Simulation summary

Compound	Symmetry	Theory	DOS at the Fermi level [per eV per atom]
monoclinic Au1 Se1 Te1	P2/c, #13	r2SCAN+rVV10	0.20
monoclinic Ca2 Ge1 Ni2	C2/c, #15	r²SCAN	0.57
tetragonal Mo1 Rh6 Ta1	P4/mmm, #123	r²SCAN	0.58
monoclinic Ca1 Fe2 La1 O6	P21/m, #11	r2SCAN+U	0.053